Relaxed structures from a DFT study of the reaction O-Sn(NMe2)3* + H2O → O-Sn(NMe2)2(OH)* + HNMe2 (co-reactant's ligand exchange; following O-H* + Sn(NMe2)4 → O-Sn(NMe2)3* + HNMe2; the grafted Sn is bonded to one O and one OH of the surface) on hydroxylated wurtzite ZnO(0001), with 5.6 bridging OH per nm²

They can include metastable forms and reference structures, such as a clean host or a free molecule. Learned potentials proposed many of the starting structures, and made any amorphous part.

A slab (C4H24N2O55SnZn48), relaxed in r2SCAN+rVV10 with the first 54 atoms held:
134
Lattice="11.174 0 0 -5.587 9.677 0 0 0 30" pbc="T T F"
H 0.863 1.576 6
H 6.45 1.576 6
H 0.863 4.802 6
H 6.45 4.802 6
H 0.863 8.027 6
H 6.45 8.027 6
O 0.86 1.577 6.964
O 6.447 1.577 6.964
O 3.672 3.197 6.997
O 9.259 3.197 6.997
O 0.86 4.803 6.964
O 6.447 4.803 6.964
O -1.915 6.423 6.997
O 3.672 6.423 6.997
O 0.86 8.028 6.964
O 6.447 8.029 6.964
O -1.915 9.648 6.997
O 3.672 9.648 6.997
Zn 4.475 1.585 7.592
Zn 10.062 1.585 7.592
Zn 1.898 3.19 7.626
Zn 7.486 3.19 7.626
Zn -1.112 4.81 7.592
Zn 4.475 4.81 7.592
Zn -3.688 6.416 7.626
Zn 1.898 6.416 7.626
Zn -1.112 8.036 7.592
Zn 4.475 8.036 7.592
Zn -3.688 9.642 7.626
Zn 1.898 9.642 7.626
O 4.606 1.587 9.586
O 10.193 1.587 9.586
O 1.752 3.179 9.559
O 7.339 3.179 9.559
O -0.981 4.812 9.586
O 4.606 4.812 9.586
O 1.752 6.405 9.559
O 7.339 6.405 9.559
O -0.981 8.038 9.586
O 4.606 8.038 9.586
O -3.836 9.63 9.559
O 1.752 9.63 9.559
Zn 3.638 3.2 10.166
Zn 9.225 3.2 10.166
Zn -1.949 6.425 10.166
Zn 3.638 6.425 10.166
Zn -1.949 9.651 10.166
Zn 3.638 9.651 10.166
Zn 0.864 1.565 10.272
Zn 6.451 1.565 10.272
Zn 0.864 4.791 10.272
Zn 6.451 4.79 10.272
Zn 0.864 8.016 10.272
Zn 6.451 8.016 10.272
O 3.588 3.162 12.112
O 9.176 3.224 12.12
O -1.978 6.459 12.127
O -1.975 9.6 12.112
O 0.848 1.595 12.21
O 6.522 1.577 12.229
O 0.927 4.796 12.237
O 6.435 4.773 12.207
O 3.602 6.441 12.168
O 6.397 8.03 12.204
O 3.597 9.623 12.172
O 0.895 8.03 12.27
Zn 4.586 1.555 12.62
Zn -1.005 4.827 12.636
Zn 10.111 1.595 12.703
Zn 4.525 4.787 12.698
Zn 7.34 6.416 12.801
Zn -1.005 8.04 12.812
Zn -3.812 9.635 12.811
Zn 1.804 3.155 12.939
Zn 7.384 3.211 12.948
Zn 4.541 8.034 12.865
Zn 1.8 6.414 12.985
Zn 1.796 9.647 13.005
O 4.612 1.469 14.515
O 10.059 1.696 14.625
O 4.47 4.683 14.616
O -0.982 4.906 14.553
O 7.282 6.41 14.746
O -3.843 9.641 14.748
O -1.005 8.022 14.78
O 4.562 8.027 14.858
O 1.82 3.068 14.963
O 7.399 3.305 14.965
O 1.81 6.353 15.035
O 7.391 0.024 15.056
Zn -2.015 6.398 15.2
Zn 3.618 0.023 15.327
Zn 0.701 1.484 15.436
Zn 3.766 3.03 15.378
Zn -1.845 3.332 15.378
Zn 0.769 4.682 15.412
Zn 9.35 0.059 15.479
Zn 6.322 1.691 15.474
Zn 6.268 4.868 15.461
Zn 3.768 6.32 15.452
Zn 6.46 8.051 15.51
Zn 0.798 8.026 15.622
O 5.133 2.665 16.827
O -0.506 3.851 16.839
O 10.752 0.595 16.854
O 5.217 5.921 16.864
O 3.803 0.213 17.222
O -1.969 6.173 17.192
H 4.712 1.927 17.312
H -1.335 5.454 17.388
O -3.923 8.006 17.368
H -5.559 9.641 17.43
H -0.255 3.153 17.456
H 4.954 5.283 17.538
N 0.418 7.95 17.626
H 6.864 7.165 17.657
H 0.61 5.839 17.794
H 6.189 0.363 17.886
Sn -1.818 8.093 17.942
H 2.09 6.745 18.142
H 2.115 9.13 18.136
C 0.996 6.751 18.252
C 1.027 9.12 18.287
H 0.768 6.72 19.325
H 0.842 9.1 19.369
H -2.115 5.814 19.929
N -1.863 7.902 19.962
H 3.669 0.311 20.217
H -3.546 6.69 20.502
C -2.443 6.685 20.501
C -2.314 9.082 20.682
H -3.411 9.175 20.717
H -2.118 6.549 21.54
H -1.954 9.045 21.718

A slab (C4H24N2O55SnZn48), relaxed in r2SCAN+rVV10 with the first 54 atoms held:
134
Lattice="11.174 0 0 -5.587 9.677 0 0 0 30" pbc="T T F"
H 0.863 1.576 6
H 6.45 1.576 6
H 0.863 4.802 6
H 6.45 4.802 6
H 0.863 8.027 6
H 6.45 8.027 6
O 0.86 1.577 6.964
O 6.447 1.577 6.964
O 3.672 3.197 6.997
O 9.259 3.197 6.997
O 0.86 4.803 6.964
O 6.447 4.803 6.964
O -1.915 6.423 6.997
O 3.672 6.423 6.997
O 0.86 8.028 6.964
O 6.447 8.029 6.964
O -1.915 9.648 6.997
O 3.672 9.648 6.997
Zn 4.475 1.585 7.592
Zn 10.062 1.585 7.592
Zn 1.898 3.19 7.626
Zn 7.486 3.19 7.626
Zn -1.112 4.81 7.592
Zn 4.475 4.81 7.592
Zn -3.688 6.416 7.626
Zn 1.898 6.416 7.626
Zn -1.112 8.036 7.592
Zn 4.475 8.036 7.592
Zn -3.688 9.642 7.626
Zn 1.898 9.642 7.626
O 4.606 1.587 9.586
O 10.193 1.587 9.586
O 1.752 3.179 9.559
O 7.339 3.179 9.559
O -0.981 4.812 9.586
O 4.606 4.812 9.586
O 1.752 6.405 9.559
O 7.339 6.405 9.559
O -0.981 8.038 9.586
O 4.606 8.038 9.586
O -3.836 9.63 9.559
O 1.752 9.63 9.559
Zn 3.638 3.2 10.166
Zn 9.225 3.2 10.166
Zn -1.949 6.425 10.166
Zn 3.638 6.425 10.166
Zn -1.949 9.651 10.166
Zn 3.638 9.651 10.166
Zn 0.864 1.565 10.272
Zn 6.451 1.565 10.272
Zn 0.864 4.791 10.272
Zn 6.451 4.79 10.272
Zn 0.864 8.016 10.272
Zn 6.451 8.016 10.272
O 3.588 3.162 12.112
O 9.176 3.225 12.12
O -1.978 6.459 12.127
O -1.975 9.6 12.112
O 0.848 1.595 12.211
O 6.522 1.578 12.229
O 0.927 4.796 12.238
O 6.435 4.773 12.206
O 3.602 6.441 12.168
O 6.398 8.03 12.204
O 3.597 9.624 12.171
O 0.893 8.031 12.271
Zn 4.585 1.554 12.621
Zn -1.006 4.828 12.637
Zn 10.111 1.596 12.703
Zn 4.525 4.787 12.697
Zn 7.34 6.415 12.801
Zn -1.007 8.04 12.815
Zn -3.811 9.635 12.812
Zn 1.804 3.155 12.938
Zn 7.384 3.212 12.949
Zn 4.542 8.036 12.863
Zn 1.799 6.415 12.983
Zn 1.796 9.648 13.003
O 4.61 1.468 14.517
O 10.059 1.699 14.625
O 4.469 4.684 14.615
O -0.983 4.908 14.555
O 7.283 6.405 14.746
O -3.842 9.642 14.749
O -1.009 8.022 14.783
O 4.563 8.03 14.855
O 1.82 3.069 14.964
O 7.399 3.306 14.966
O 1.808 6.355 15.032
O 7.392 0.025 15.055
Zn -2.016 6.398 15.209
Zn 3.616 0.025 15.336
Zn 0.7 1.483 15.436
Zn 3.765 3.031 15.376
Zn -1.845 3.334 15.379
Zn 0.769 4.683 15.41
Zn 3.766 6.323 15.449
Zn 9.352 0.061 15.479
Zn 6.322 1.692 15.472
Zn 6.265 4.867 15.465
Zn 6.461 8.045 15.505
Zn 0.796 8.029 15.614
O 5.138 2.674 16.824
O -0.504 3.855 16.842
O 10.751 0.599 16.856
O 5.212 5.934 16.857
O 3.82 0.208 17.23
O -1.964 6.17 17.205
H 4.722 1.942 17.321
O -3.9 8.026 17.349
H -1.33 5.449 17.394
H -5.556 9.639 17.424
H -0.253 3.152 17.454
H 4.956 5.306 17.543
N 0.438 7.938 17.626
H 6.878 7.21 17.691
H 0.619 5.827 17.793
H 6.191 0.349 17.903
H 2.132 6.718 18.029
Sn -1.818 8.088 17.951
H 2.132 9.131 18.12
C 1.048 6.738 18.214
C 1.046 9.107 18.286
H 0.905 6.708 19.301
H 0.883 9.079 19.373
N -2.084 7.912 19.94
H -1.543 5.89 20.049
H 3.036 0.271 20.112
C -1.607 6.773 20.688
C -2.192 9.121 20.728
H -0.616 6.938 21.145
H -1.235 9.429 21.18
H -2.301 6.536 21.506
H -2.909 8.978 21.549

A slab (C4H24N2O55SnZn48), relaxed in r2SCAN+rVV10 with the first 54 atoms held:
134
Lattice="11.174 0 0 -5.587 9.677 0 0 0 30" pbc="T T F"
H 0.863 1.576 6
H 6.45 1.576 6
H 0.863 4.802 6
H 6.45 4.802 6
H 0.863 8.027 6
H 6.45 8.027 6
O 0.86 1.577 6.964
O 6.447 1.577 6.964
O 3.672 3.197 6.997
O 9.259 3.197 6.997
O 0.86 4.803 6.964
O 6.447 4.803 6.964
O -1.915 6.423 6.997
O 3.672 6.423 6.997
O 0.86 8.028 6.964
O 6.447 8.029 6.964
O -1.915 9.648 6.997
O 3.672 9.648 6.997
Zn 4.475 1.585 7.592
Zn 10.062 1.585 7.592
Zn 1.898 3.19 7.626
Zn 7.486 3.19 7.626
Zn -1.112 4.81 7.592
Zn 4.475 4.81 7.592
Zn -3.688 6.416 7.626
Zn 1.898 6.416 7.626
Zn -1.112 8.036 7.592
Zn 4.475 8.036 7.592
Zn -3.688 9.642 7.626
Zn 1.898 9.642 7.626
O 4.606 1.587 9.586
O 10.193 1.587 9.586
O 1.752 3.179 9.559
O 7.339 3.179 9.559
O -0.981 4.812 9.586
O 4.606 4.812 9.586
O 1.752 6.405 9.559
O 7.339 6.405 9.559
O -0.981 8.038 9.586
O 4.606 8.038 9.586
O -3.836 9.63 9.559
O 1.752 9.63 9.559
Zn 3.638 3.2 10.166
Zn 9.225 3.2 10.166
Zn -1.949 6.425 10.166
Zn 3.638 6.425 10.166
Zn -1.949 9.651 10.166
Zn 3.638 9.651 10.166
Zn 0.864 1.565 10.272
Zn 6.451 1.565 10.272
Zn 0.864 4.791 10.272
Zn 6.451 4.79 10.272
Zn 0.864 8.016 10.272
Zn 6.451 8.016 10.272
O 3.587 3.162 12.112
O 9.176 3.224 12.12
O -1.979 6.459 12.127
O -1.975 9.6 12.112
O 0.848 1.595 12.21
O 6.522 1.577 12.229
O 0.928 4.797 12.237
O 6.435 4.772 12.207
O 3.602 6.441 12.168
O 6.397 8.031 12.204
O 3.596 9.623 12.172
O 0.894 8.03 12.271
Zn 4.585 1.555 12.618
Zn -1.005 4.827 12.634
Zn 10.111 1.595 12.703
Zn 4.525 4.788 12.698
Zn 7.339 6.416 12.8
Zn -1.005 8.04 12.812
Zn -3.812 9.635 12.811
Zn 1.804 3.156 12.939
Zn 7.383 3.211 12.948
Zn 4.541 8.035 12.865
Zn 1.8 6.415 12.986
Zn 1.796 9.647 13.005
O 4.612 1.47 14.514
O 10.058 1.696 14.625
O 4.469 4.684 14.616
O -0.982 4.906 14.552
O 7.281 6.41 14.746
O -3.843 9.642 14.748
O -1.005 8.022 14.78
O 4.561 8.028 14.857
O 1.819 3.069 14.963
O 7.399 3.305 14.965
O 1.809 6.354 15.036
O 7.39 0.023 15.058
Zn -2.015 6.397 15.198
Zn 3.619 0.024 15.324
Zn 0.7 1.484 15.437
Zn 3.765 3.031 15.377
Zn -1.845 3.333 15.377
Zn 0.768 4.683 15.413
Zn 9.349 0.059 15.48
Zn 6.321 1.691 15.473
Zn 6.267 4.867 15.461
Zn 3.768 6.321 15.452
Zn 6.459 8.052 15.508
Zn 0.797 8.027 15.623
O 5.134 2.668 16.827
O -0.506 3.854 16.839
O 10.752 0.595 16.855
O 5.217 5.921 16.864
O 3.809 0.212 17.218
O -1.972 6.172 17.191
H 4.713 1.93 17.312
H -1.336 5.455 17.388
O -3.926 8.006 17.368
H -5.558 9.637 17.428
H -0.253 3.158 17.457
H 4.953 5.282 17.537
N 0.417 7.947 17.63
H 6.858 7.165 17.654
H 0.609 5.835 17.786
H 6.184 0.359 17.901
Sn -1.821 8.091 17.94
H 2.09 6.739 18.134
H 2.115 9.129 18.134
C 0.996 6.745 18.248
C 1.028 9.115 18.293
H 0.771 6.706 19.321
H 0.854 9.086 19.377
H -2.476 5.87 19.892
N -1.897 7.89 19.961
H 3.957 0.279 20.258
H -3.767 6.959 20.441
C -2.679 6.776 20.467
C -2.19 9.12 20.682
H -3.258 9.389 20.669
H -2.408 6.578 21.512
H -1.891 9.011 21.733

A slab (C4H24N2O55SnZn48), relaxed in r2SCAN+rVV10 with the first 54 atoms held:
134
Lattice="11.174 0 0 -5.587 9.677 0 0 0 30" pbc="T T F"
H 0.863 1.576 6
H 6.45 1.576 6
H 0.863 4.802 6
H 6.45 4.802 6
H 0.863 8.027 6
H 6.45 8.027 6
O 0.86 1.577 6.964
O 6.447 1.577 6.964
O 3.672 3.197 6.997
O 9.259 3.197 6.997
O 0.86 4.803 6.964
O 6.447 4.803 6.964
O -1.915 6.423 6.997
O 3.672 6.423 6.997
O 0.86 8.028 6.964
O 6.447 8.029 6.964
O -1.915 9.648 6.997
O 3.672 9.648 6.997
Zn 4.475 1.585 7.592
Zn 10.062 1.585 7.592
Zn 1.898 3.19 7.626
Zn 7.486 3.19 7.626
Zn -1.112 4.81 7.592
Zn 4.475 4.81 7.592
Zn -3.688 6.416 7.626
Zn 1.898 6.416 7.626
Zn -1.112 8.036 7.592
Zn 4.475 8.036 7.592
Zn -3.688 9.642 7.626
Zn 1.898 9.642 7.626
O 4.606 1.587 9.586
O 10.193 1.587 9.586
O 1.752 3.179 9.559
O 7.339 3.179 9.559
O -0.981 4.812 9.586
O 4.606 4.812 9.586
O 1.752 6.405 9.559
O 7.339 6.405 9.559
O -0.981 8.038 9.586
O 4.606 8.038 9.586
O -3.836 9.63 9.559
O 1.752 9.63 9.559
Zn 3.638 3.2 10.166
Zn 9.225 3.2 10.166
Zn -1.949 6.425 10.166
Zn 3.638 6.425 10.166
Zn -1.949 9.651 10.166
Zn 3.638 9.651 10.166
Zn 0.864 1.565 10.272
Zn 6.451 1.565 10.272
Zn 0.864 4.791 10.272
Zn 6.451 4.79 10.272
Zn 0.864 8.016 10.272
Zn 6.451 8.016 10.272
O 3.598 3.19 12.109
O 9.181 3.23 12.146
O 3.587 6.418 12.125
O -1.994 6.45 12.142
O -1.989 9.616 12.127
O 3.573 9.662 12.136
O 0.874 1.542 12.217
O 6.494 1.586 12.222
O 0.86 4.775 12.246
O 6.478 4.787 12.219
O 0.902 8.031 12.243
O 6.444 8.024 12.218
Zn 4.571 1.566 12.644
Zn 10.135 1.599 12.683
Zn -1.056 4.844 12.747
Zn 4.567 4.804 12.668
Zn 4.539 8.045 12.691
Zn -1.005 8.037 12.762
Zn 1.799 3.141 12.885
Zn 1.782 6.394 12.915
Zn 7.352 6.415 12.922
Zn -3.796 9.614 12.94
Zn 7.372 3.19 12.984
Zn 1.773 9.661 12.976
O 4.547 1.57 14.544
O 10.116 1.639 14.613
O 4.527 4.8 14.587
O 4.459 8.058 14.622
O -1.064 4.94 14.714
O -0.925 8.043 14.706
O 1.838 3.073 14.883
O 1.788 6.296 14.932
O 7.31 6.429 14.895
O -3.785 9.591 14.92
O 7.36 0.02 15.008
O 7.397 3.21 14.984
Zn 9.292 0.029 15.321
Zn 3.744 3.164 15.284
Zn -1.871 3.254 15.349
Zn 0.758 4.637 15.349
Zn 3.721 6.399 15.3
Zn -1.983 6.543 15.376
Zn -1.885 9.668 15.361
Zn 0.694 1.518 15.549
Zn 0.85 7.994 15.525
Zn 6.19 1.599 15.627
Zn 6.259 4.818 15.567
Zn 6.232 8.031 15.56
O 10.893 0 16.675
O 5.269 3.241 16.671
O -0.238 3.251 16.66
O 5.279 6.431 16.689
O 4.857 0.367 16.907
O -1.753 7.121 17.28
H 1.983 5.747 17.517
H 3.154 7.872 17.526
H 10.837 0.017 17.634
H 5.09 3.06 17.598
H -0.305 3.32 17.617
H 5.173 6.402 17.644
N 1.049 7.65 17.576
H 0.204 5.729 17.7
H 2.243 9.383 17.716
H -2.508 6.969 17.862
C 1.121 6.246 17.986
C 2.275 8.331 18.004
Sn -0.696 8.705 18.317
H 6.433 1.635 18.605
H 1.249 6.145 19.073
H 2.42 8.281 19.091
O -2.274 8.323 19.5
C 6.62 1.24 19.608
H 7.701 1.018 19.684
N 5.786 0.094 19.86
H -2.229 8.935 20.242
H 6.417 2.047 20.33
C 0.509 9.14 21.122
H 1.564 8.816 21.198
H -0.121 8.261 21.282
H 5.923 0.151 21.964
